{"formula": "altaite (lead monotelluride)", "case": "neutral vacant Te site, 32-atom cell, Te-rich", "xc": "DFT (PBE)", "remark": "doubtful: it includes the strain energy of another functional's geometry", "formation energy [eV]": 1.87}
{"formula": "W3Mo", "sg": "P2/m", "case": "neutral Mo vacancy, 32-atom cell, Mo-rich", "xc": "PET-OMat-S (machine-learned potential)", "formation energy [eV]": 3.18}
{"formula": "HfSn2S4Se2", "sg": "P3m1, no. 156", "case": "neutral vacant Se site (next to 3 Hf), 36-atom cell, from the pure elements", "xc": "PET-OMat-S (machine-learned potential)", "remark": "doubtful: it includes the strain energy of another functional's geometry", "formation energy [eV]": 3.08}
{"formula": "Sn3Ge2Si", "sg": "P3m1", "case": "neutral Ge vacancy (next to 1 Ge and 3 Si), 24-atom cell, from the pure elements", "xc": "DFT (PBEsol)", "formation energy [eV]": 1.27}
{"formula": "barium titanium oxide (BaTiO3)", "sg": "Pm, no. 6", "case": "neutral native O interstitial, under -1% of biaxial strain in the (001) plane, 30-atom cell, from the pure elements", "xc": "DFT (PBEsol)", "formation energy [eV]": 1.73}
{"formula": "ScGa3O6", "sg": "R3, no. 146", "case": "neutral Sc antisite on the Ga site (site 3 of 3), 40-atom cell, from the pure elements", "xc": "TPSS", "remark": "doubtful: it includes the strain energy of another functional's geometry", "formation energy [eV]": -4.10}
{"formula": "spinel CdGa2O4", "sg": "Fd-3m", "case": "neutral Ga vacancy, 28-atom cell, from the pure elements", "xc": "DFT-LDA", "remark": "doubtful: it includes the strain energy of another functional's geometry", "formation energy [eV]": 9.69}
{"formula": "ThCu2", "sg": "P6/mmm, no. 191", "case": "neutral interstitial Ar, 36-atom cell, Cu-rich", "xc": "PET-MAD-S 1.6 (machine-learned potential)", "formation energy [eV]": 4.61}
{"formula": "Mo6GaAl", "sg": "Pm-3, no. 200", "case": "neutral vacant Al site, 32-atom cell, from the pure elements", "xc": "PET-OMAD-S (machine-learned potential)", "formation energy [eV]": 4.00}
{"formula": "MoWS4", "sg": "P-6m2, no. 187", "case": "neutral vacant W site, 24-atom cell, from the pure elements", "xc": "PBE+D3(BJ)", "formation energy [eV]": 6.42}
{"formula": "Pt5S2Se8", "sg": "P-3m1", "case": "neutral Pt interstitial, 45-atom cell, from the pure elements", "xc": "PET-OMat-S (machine-learned potential)", "remark": "doubtful: it includes the strain energy of another functional's geometry", "formation energy [eV]": 2.18}
{"formula": "In3Ga2AlP6", "sg": "P3m1", "case": "neutral Ga-on-In antisite (site 3 of 3), 36-atom cell, from the pure elements", "xc": "PBE+D4", "remark": "doubtful: it includes the strain energy of another functional's geometry", "formation energy [eV]": -0.38}
{"formula": "PdAu", "sg": "R-3m, no. 166", "case": "neutral vacant Pd site, under +1% of biaxial strain in the (0001) plane ({111} on the underlying cubic axes), 32-atom cell, Au-rich", "xc": "DFT (PBEsol)", "remark": "doubtful", "formation energy [eV]": 1.29}
{"formula": "B5P3As2", "sg": "R3m", "case": "neutral Li interstitial, 40-atom cell, from the pure elements", "xc": "r2SCAN meta-GGA", "formation energy [eV]": 1.70}
{"formula": "MoRe3S4Te4", "sg": "R3m, no. 160", "case": "neutral native Re interstitial, 48-atom cell, from the pure elements", "xc": "DFT (PBE)", "remark": "doubtful: it includes the strain energy of another functional's geometry", "formation energy [eV]": 3.73}
{"formula": "HfZr4C2N3", "sg": "C2/m, no. 12", "case": "neutral native Hf interstitial, 30-atom cell, from the pure elements", "xc": "DFT (PBE)", "formation energy [eV]": 8.82}
{"formula": "HfZrTi2O8", "sg": "C222", "case": "neutral Ti vacancy, 36-atom cell, from the pure elements", "xc": "r2SCAN meta-GGA", "remark": "doubtful: it includes the strain energy of another functional's geometry", "formation energy [eV]": 13.23}
{"formula": "BaSr2Ti3O9", "sg": "P-3m1, no. 164", "case": "neutral vacant Ti site (site 1 of 2), 30-atom cell, from the pure elements", "xc": "DFT (PBE)", "remark": "doubtful: it includes the strain energy of another functional's geometry", "formation energy [eV]": 14.61}
{"formula": "CuAl3", "sg": "C2/m, no. 12", "case": "neutral Cu antisite on the Al site (next to 9 Al and 3 Cu), 48-atom cell, Cu-rich", "xc": "vdW-DF-cx", "remark": "doubtful: it includes the strain energy of another functional's geometry", "formation energy [eV]": -0.31}
{"formula": "monoclinic zirconium oxide", "case": "neutral vacant O site (3-fold site), 24-atom cell, O-rich", "xc": "SevenNet-0 (machine-learned potential)", "formation energy [eV]": 6.14}
{"formula": "SnSi4Ge5", "sg": "I-4", "case": "neutral H interstitial, 40-atom cell, from the pure elements", "xc": "PET-OMAD-S (machine-learned potential)", "formation energy [eV]": 0.92}
{"formula": "HfZr5N6", "sg": "P-6m2, no. 187", "case": "neutral vacant N site (site 2 of 3), 36-atom cell, from the pure elements", "xc": "optB88-vdW", "remark": "doubtful: it includes the strain energy of another functional's geometry", "formation energy [eV]": 3.80}
{"formula": "CaCu5", "sg": "P6/mmm, no. 191", "case": "neutral vacant Cu site (8-fold site), 36-atom cell, Cu-rich", "xc": "r2SCAN meta-GGA", "remark": "doubtful: it includes the strain energy of another functional's geometry", "formation energy [eV]": 1.21}
{"formula": "magnesium germanium nitride (MgGeN2)", "sg": "P3m1, no. 156", "case": "neutral Mg antisite on the Ge site, 36-atom cell, from the pure elements", "xc": "LAK", "remark": "doubtful: it includes the strain energy of another functional's geometry", "formation energy [eV]": 0.57}